DFT (PBE) gives Si<sub>3</sub>C<sub>2</sub>Ge [C222<sub>1</sub>, no. 20] a lattice constant a of 4.826 Å, a lattice constant b of 14.13 Å, a lattice constant c of 4.787 Å, a density of 3.679 g/cm³, a mean distance to the nearest neighbour of 2.007 Å and a shortest distance between two atoms of 1.938 Å.

DFT (PBE) predicts that a substitutional Pb impurity at the Al site (Pb<sub>Al</sub>) in AlB<sub>2</sub>P<sub>3</sub> [P3m1, no. 156] (1 in 4) has a lattice constant a of 3.395 Å, a lattice constant c of 8.908 Å, a mean distance from the doped site to its 4 nearest neighbours of 2.566 Å and a change in volume per atom of 1.821 %.

DFT (PBEsol) predicts that ZrTi<sub>3</sub>O<sub>8</sub> [Cm, no. 8] has a lattice constant a of 10.57 Å, a lattice constant b of 3.837 Å and a lattice constant c of 7.649 Å.

r2SCAN meta-GGA gives a substitutional Cl impurity at the Se site (Cl<sub>Se</sub>) (site 1 of 3) in Mg<sub>6</sub>S<sub>2</sub>Se<sub>3</sub>Te [P3m1, no. 156] (1 in 12) a lattice constant a of 4.197 Å, a lattice constant c of 20.55 Å, a mean distance from the doped site to its 4 nearest neighbours of 2.655 Å and a change in volume per atom of 0.279 %.

DFT (PBE) predicts that a substitutional Mn impurity at the Fe site (Mn<sub>Fe</sub>) in PdFe [R-3m, no. 166] (25% Mn) has a lattice constant a of 2.749 Å, a lattice constant c of 13.00 Å, a mean distance from the doped site to its 12 nearest neighbours of 2.717 Å and a change in volume per atom of 1.857 %.

DFT (PBEsol) predicts that CoZnO<sub>2</sub> [R-3m, no. 166] (remark: not the ground state) has a lattice constant a of 2.934 Å and a lattice constant c of 15.14 Å.

DFT (PBE) gives WMo<sub>3</sub>N<sub>2</sub> [Imm2, no. 44] a lattice constant a of 4.210 Å, a lattice constant b of 4.235 Å, a lattice constant c of 8.222 Å, a density of 11.32 g/cm³, a mean distance to the nearest neighbour of 2.118 Å and a shortest distance between two atoms of 2.111 Å.

DFT (PBEsol) predicts that a substitutional Br impurity at the S site (Br<sub>S</sub>) in MgCdSSe [R3m, no. 160] (1 in 7) has a lattice constant a of 4.218 Å, a lattice constant c of 20.37 Å, a mean distance from the doped site to its 4 nearest neighbours of 2.823 Å and a change in volume per atom of 3.107 %.

r2SCAN meta-GGA gives KNaSe [F-43m, no. 216] a lattice constant a of 7.295 Å.

DFT (PBE) gives a substitutional N impurity at the O site (N<sub>O</sub>) (4-fold site) in monoclinic HfO<sub>2</sub> [P2<sub>1</sub>/c, no. 14] (12.5% N) a lattice constant a of 5.169 Å, a lattice constant b of 5.234 Å, a lattice constant c of 5.408 Å, a mean distance from the doped site to its 4 nearest neighbours of 2.272 Å and a change in volume per atom of 1.875 %.

DFT (PBE) gives I incorporated on the Se sublattice (ISe) in Zn3SSeTe [P3m1, No. 156] (1 in every 4 substituted) a lattice constant a of 4.162 Å, a lattice constant c of 10.16 Å, a mean distance from the doped site to its 4 nearest neighbours of 2.866 Å and a change in volume per atom of 4.472 %.

DFT (PBEsol) predicts that a substitutional As impurity at the S site (As<sub>S</sub>) in 1T-LiTiS<sub>2</sub> [P-3m1, no. 164] (25% As) has a lattice constant a of 3.404 Å, a lattice constant c of 6.346 Å, a mean distance from the doped site to its 6 nearest neighbours of 2.614 Å and a change in volume per atom of 3.633 %.

DFT-LDA gives a substitutional Cd impurity at the Ga site (Cd<sub>Ga</sub>) (site 2 of 3) in InGa<sub>3</sub>O<sub>6</sub> [R3, no. 146] (1 in 12) a lattice constant a of 5.123 Å, a lattice constant c of 13.72 Å, a mean distance from the doped site to its 6 nearest neighbours of 2.206 Å and a change in volume per atom of 2.545 %.

DFT (PBE) predicts that GeSi<sub>9</sub> [Cm, no. 8] has a lattice constant a of 12.90 Å, a lattice constant b of 3.892 Å and a lattice constant c of 9.528 Å.

DFT (PBE) gives MoAl<sub>2</sub> [P4/mmm, no. 123] (under +0.75% of biaxial strain in the (001) plane) a lattice constant a of 4.598 Å and a lattice constant c of 2.751 Å.

r2SCAN+rVV10 predicts that H<sub>2</sub>FeO<sub>2</sub> [P-3m1, no. 164] has a lattice constant a of 3.232 Å, a lattice constant c of 4.437 Å, a density of 3.719 g/cm³, a mean distance to the nearest neighbour of 1.200 Å and a mean spacing of the layers of 4.437 Å. In experiments on H2FeO2 (P-3m1), a = 3.24 Å (brucite type) and the density is 3.4 g/cm³ (hexagonal, 298 K).

DFT (PBEsol) gives ZrTiNiSi<sub>3</sub> [Amm2, no. 38] a lattice constant a of 3.595 Å, a lattice constant b of 3.719 Å, a lattice constant c of 13.26 Å, a density of 5.283 g/cm³, a mean distance to the nearest neighbour of 2.527 Å and a shortest distance between two atoms of 2.366 Å.

rev-vdW-DF2 predicts that a substitutional Cl impurity at the Te site (Cl<sub>Te</sub>) in PdTe<sub>2</sub> [Pa-3, no. 205] (1 in 16) has a lattice constant a of 6.626 Å, a mean distance from the doped site to its 4 nearest neighbours of 2.855 Å and a change in volume per atom of -0.629 %.

DFT (PBE) gives a substitutional In impurity at the W site (In<sub>W</sub>) (site 2 of 2) in WN [P6<sub>3</sub>/mmc, no. 194] (1 in 16) a lattice constant a of 2.863 Å, a lattice constant c of 11.81 Å, a mean distance from the doped site to its 6 nearest neighbours of 2.401 Å and a change in volume per atom of 1.996 %.

DFT (PBEsol) predicts that a substitutional K impurity at the Sr site (K<sub>Sr</sub>) in SrSe [I4/mmm, no. 139] (under +3% of biaxial strain in the (001) plane, 1 in 16) has a lattice constant a of 4.512 Å, a lattice constant c of 6.170 Å, a mean distance from the doped site to its 6 nearest neighbours of 3.255 Å and a change in volume per atom of 0.215 %.

DFT (PBE) predicts that a two-dimensional (2D) nanosheet of Sb<sub>2</sub>Te<sub>3</sub> has a lattice constant a of 4.310 Å, a mean distance to the nearest neighbour of 3.053 Å, a height between the outermost atoms of 7.409 Å and a mean distance from Sb to its 6 nearest neighbours of 3.104 Å.

DFT (PBE) predicts that a substitutional Ge impurity at the As site (Ge<sub>As</sub>) in Al<sub>3</sub>P<sub>2</sub>As [P3m1, no. 156] (1 in 4) has a lattice constant a of 3.932 Å, a lattice constant c of 9.766 Å, a mean distance from the doped site to its 4 nearest neighbours of 2.474 Å and a change in volume per atom of 0.356 %.

DFT (PBE) predicts that a substitutional Nb impurity at the W site (Nb<sub>W</sub>) in WO<sub>3</sub> [Im-3, no. 204] (1 in 8) has a lattice constant a of 7.697 Å, a mean distance from the doped site to its 6 nearest neighbours of 1.967 Å and a change in volume per atom of 1.160 %.

r2SCAN+rVV10 gives SnSSe [P3m1, no. 156] a lattice constant a of 3.748 Å and a lattice constant c of 12.20 Å.